Computed values

| compound | symmetry | functional | result | expt. |
|---|---|---|---|---|
| Sr2InTaO6 | P21/c | r2SCAN, quasi-harmonic to first order | mean linear thermal expansion coefficient at 300 K from r2SCAN 8.0 ppm/K; r2SCAN average linear TEC in the range 300–1000 K 9.2 ppm/K; r2SCAN Grüneisen parameter γ at 300 K 1.52; r2SCAN thermal pressure coefficient at 300 K 3.81 MPa/K | - |
| YHf2N3 | P-3m1 | r2SCAN, quasi-harmonic to first order | mean linear thermal expansion coefficient at 300 K from r2SCAN 6.7 ppm/K; r2SCAN average linear TEC in the range 300–1000 K 7.8 ppm/K; r2SCAN Grüneisen parameter γ at 300 K 1.76; r2SCAN thermal pressure coefficient at 300 K 4.72 MPa/K | - |
| AlB2-type TaB2 | P6/mmm | r2SCAN, quasi-harmonic to first order | mean linear thermal expansion coefficient at 300 K from r2SCAN 7.2 ppm/K; r2SCAN average linear TEC in the range 300–1000 K 8.8 ppm/K; r2SCAN Grüneisen parameter γ at 300 K 2.16; r2SCAN thermal pressure coefficient at 300 K 6.57 MPa/K | linear thermal expansion coefficient 8.2 10⁻⁶/K |
| ε1-Cu3Ge | - | r2SCAN, quasi-harmonic to first order | mean linear thermal expansion coefficient at 300 K from r2SCAN 18.9 ppm/K; r2SCAN Grüneisen parameter γ at 300 K 2.46; r2SCAN thermal pressure coefficient at 300 K 7.91 MPa/K | - |